Calculated properties

ZnGaON in R3m by G0W0 with spin-orbit coupling => calculated band-gap energy 2.84 eV
willemite-II Si3N4 in I-43d by TASK => calculated band-gap energy 5.68 eV; vs observed: Si3N4 (amorphous): band gap = 5.0 eV (298 K)